Relaxed structures from a DFT study of the aqueous oxidation of the Ge-Ge bond of GeH(GeH3)2-GeH3 (a cluster model of germanium) by H2O2 with HCl; 3 further explicit waters, its parts already together, one-step oxidation

They can include metastable forms and fragments. Learned potentials proposed many of the starting structures.

The reactants' complex (1 Cl, 4 Ge, 19 H and 5 O atoms, singlet), relaxed in B3LYP-D4 in a continuum of water:
29
pbc="F F F"
Ge 1.835 2.254 0.739
Ge 0.959 0.041 1.267
Ge 1.176 -0.429 3.649
Ge 2.091 -1.661 -0.061
O -1.941 2.394 0.046
O -1.974 2.396 -1.391
Cl -4.176 0.398 -2.061
O -1.474 -2.665 -0.276
O -0.041 0.73 -2.465
O -1.684 -1.203 -2.38
H 3.331 2.325 1.112
H 1.088 3.351 1.527
H 1.701 2.561 -0.768
H -0.553 0.016 0.91
H 0.439 0.634 4.492
H 0.589 -1.814 3.994
H 2.665 -0.42 4.054
H 1.56 -3.073 0.266
H 1.895 -1.411 -1.572
H 3.605 -1.635 0.24
H -2.567 -0.708 -2.285
H -2.751 1.8 -1.602
H -0.689 -3.237 -0.306
H -1.377 1.624 0.257
H -1.326 -2.088 0.492
H -0.949 -0.47 -2.396
H 0.735 0.638 -1.889
H -1.567 -1.781 -1.54
H -0.598 1.431 -2.051

The products' complex (1 Cl, 4 Ge, 19 H and 5 O atoms, singlet), relaxed in B3LYP-D4 in a continuum of water:
29
pbc="F F F"
Ge 1.37 -0.888 -2.562
Ge 1.02 -1.839 -0.343
Ge -1.042 -3.107 -0.03
Ge 1.91 -0.344 2.401
O 0.914 -0.419 0.858
O 1.457 2.07 -0.416
Cl -1.235 3.404 -1.564
O -2.29 0.495 -1.303
O -1.479 0.378 1.126
O -1.461 2.926 1.514
H 0.216 0.06 -2.931
H 1.401 -2.05 -3.576
H 2.704 -0.122 -2.633
H 2.256 -2.628 0.151
H -0.863 -4.525 -0.608
H -1.362 -3.212 1.474
H -2.218 -2.423 -0.75
H 1.296 0.83 3.173
H 3.361 -0.095 1.968
H 1.735 -1.694 3.111
H -0.498 0.051 1.06
H 1.215 1.209 -0.017
H 0.621 2.429 -0.78
H -1.836 0.356 0.162
H -1.978 1.411 -1.515
H -1.449 1.372 1.369
H -1.738 -0.091 -1.847
H -1.384 3.211 0.569
H -0.644 3.236 1.937

The products' complex (1 Cl, 4 Ge, 19 H and 5 O atoms, singlet), relaxed in B3LYP-D4 in a continuum of water:
29
pbc="F F F"
Ge 1.618 -1.778 -0.86
Ge -0.812 -1.707 -0.658
Ge -2.026 -0.526 -2.423
Ge -2.672 -0.946 1.899
O -0.471 1.692 0.617
O -1.146 -0.73 0.896
Cl 1.882 2.189 2.417
O 0.65 2.05 -1.633
O 1.042 -0.91 2.692
O 3.104 2.3 -0.499
H 1.975 -2.097 -2.326
H 2.215 -0.416 -0.479
H 2.208 -2.871 0.05
H -1.434 -3.089 -0.348
H -2.901 0.567 -1.78
H -2.924 -1.494 -3.218
H -1.034 0.139 -3.398
H -3.85 -0.967 0.914
H -2.509 -2.277 2.645
H -2.678 0.274 2.827
H 3.619 1.489 -0.638
H -0.753 0.696 0.737
H 0.607 1.263 -2.2
H 0.285 1.873 1.262
H -0.066 1.806 -0.333
H 2.813 2.248 0.441
H 0.29 -0.907 2.063
H 1.595 2.115 -1.329
H 1.371 0.012 2.661

A reactant or product on its own (1 Cl, 9 H and 5 O atoms, singlet), relaxed in B3LYP-D4 in a continuum of water:
15
pbc="F F F"
Cl 0.923 -1.504 1.859
O -2.341 0.314 -0.54
O -2.11 -0.606 2.008
O 3.034 0.888 -1.2
O 0.079 -0.22 -1.313
O 0.82 0.415 -0.261
H 0.905 -0.301 0.516
H -2.538 1.263 -0.499
H -2.33 0.004 0.404
H -2.665 -1.38 2.193
H -1.186 -0.947 2.029
H 3.508 0.063 -1.406
H 2.965 1.367 -2.045
H -0.876 0.028 -1.054
H 1.813 0.616 -0.692
